Calculated properties

At the SCAN+rVV10 level, Fe4CoIn2 (R-3m, rhombohedral) (+1.5% [0001] uniaxial strain) shows a magnetic moment of 1.63 μ_B/atom.